Simulation summary

MS2 gives Ti2TaVGe4Si4 (C222) a mean density of states in a window of roughly ±0.4 eV centred on EF of 0.333 states/eV per atom.

DFT (PBEsol) predicts that the neutral point defect V_{Nb} (site 2 of 4) in Nb4WCN4 (P3m1) (simulation box of 40 atoms) has a mean density of states in a window of roughly ±0.4 eV centred on EF of 0.181 states/eV per atom.

DFT (PBE) predicts that the point defect N_{O} (next to 2 Ru) in LaSbRu2O6 (R3) (8.33% N substitution) (remark: doubtful: the average over energy may be far from the value at the Fermi level itself, and can even change the other way) has a mean density of states in a window of roughly ±0.4 eV centred on EF of 0.374 states/eV per atom.

PBE+rVV10L predicts that the point defect Mn_{Fe} (site 1 of 4) in Fe7Co4Ni3 (P4/mmm) (14.3% Mn substitution) has a mean density of states in a window of roughly ±0.4 eV centred on EF of 0.957 states/eV per atom, a spin polarisation in the vicinity of the Fermi level of -58.11 %, a total spin magnetic moment of the cell of 29.16 μB and a maximum site-projected spin moment of 3.302 μB.

DFT (PBE) gives the point defect Ga_{Pt} (next to 1 Ge, 2 Ir, 2 Pt and 5 Si) in IrPt3GeSi3 (Pm) (16.7% Ga substitution) a mean density of states in a window of roughly ±0.4 eV centred on EF of 0.290 states/eV per atom.

WC gives FePt4Ni3 (P-4m2) a mean density of states in a window of roughly ±0.4 eV centred on EF of 1.108 states/eV per atom, a spin polarisation in the vicinity of the Fermi level of -28.92 % and a maximum site-projected spin moment of 3.039 μB.

DFT (PBE) gives a neutral Se-on-Pt antisite in PtSeTe (P3m1) (27-atom cell) a mean density of states in a window of roughly ±0.4 eV centred on EF of 0.333 states/eV per atom.

DFT (r2SCAN) gives the point defect Zr_{Nb} (6-fold site) in Nb4InC3 (P63/mmc) (4.17% Zr substitution) a mean density of states in a window of roughly ±0.4 eV centred on EF of 0.260 states/eV per atom.